Calculated properties

Calculations on MoY6O12 in R-3 with GGA-PBEsol (remark: without LO-TO splitting) yield a highest zone-center phonon frequency of 747 cm-1. Calculations on AlTlZnSeTe3 in P1 with HSE (remark: without LO-TO splitting) yield a highest zone-center phonon frequency of 337 cm-1. With GFN1-xTB (tight binding), we obtain for B4N2PAs in P3m1 (+1.5% shear deformation between [11-20] and [0001]) (remark: without LO-TO splitting) a highest zone-center phonon frequency of 965 cm-1. Calculations on ordered Hg0.2Cd0.8Se0.2Te0.8 in R3m (+0.75% equibiaxial strain in (0001)) with GGA-PBEsol (remark: without LO-TO splitting) yield a highest zone-center phonon frequency of 179 cm-1. With GGA-PBEsol, we obtain for Ga2InBPN3 in Cm (remark: without LO-TO splitting) a highest zone-center phonon frequency of 991 cm-1. Calculations on Rb2TlInO4 in P2/m (+1% biaxial strain in the (010) plane) with r²SCAN+D3(BJ)-ATM (remark: without LO-TO splitting) yield a highest zone-center phonon frequency of 464 cm-1. Calculations on Cu2Pt in Cmcm with GGA-PBEsol (remark: without LO-TO splitting) yield a highest zone-center phonon frequency of 233 cm-1. With PET-OMAD-S (machine-learned potential), we obtain for ordered Zn0.25Cd0.75Te0.75Se0.25 in R3m (remark: without LO-TO splitting) a highest zone-center phonon frequency of 182 cm-1.